First-principles data

GGA-PBEsol predicts that CuPt-ordered InP₀.₅As₀.₅ (+1% isotropic strain within the (0001) plane) has a lattice constant a of 4.264 Å, a c lattice constant of 20.57 Å, a ρ_calc of 5.159 g cm⁻³, an avg. NN distance rNN of 2.575 Å, a shortest bond length from In to its first coordination sphere of 2.547 Å and a first-shell In bond distance (max.) of 2.630 Å.
r²SCAN predicts that In₂AlN₃ (space group Cc) has a ρ_calc of 6.058 g cm⁻³, an avg. NN distance rNN of 1.980 Å, a lattice constant a of 5.844 Å, a length of lattice vector b of 10.19 Å, a c lattice constant of 5.806 Å and a conventional-cell β of 108.8 °.
GGA-PBEsol gives Nb₂Ta₂HfN₅ (space group I4mm) (-0.8% isotropic strain within the (001) plane) (remark: doubtful) a DOS within ~0.2 eV of EF of 0.340 states/eV per atom and an E_strain of 3.725 meV per atom.
r2SCAN+D3(BJ) gives HfZrS4 (space group P1) a volume per atom of 22.4 Å^3/atom.